{"formula": "cubic La₃Te₄ (lanthanum telluride)", "sg": "I4̄3d, no. 220", "xc": "revPBE", "formation energy [eV/atom]": -1.59}
{"formula": "monoclinic YCd₄O₁₀B₃", "sg": "Cm, no. 8", "xc": "r²SCAN", "lattice constant b [Å]": 15.725, "lattice constant c [Å]": 3.490, "cell angle β [degrees]": 99.98}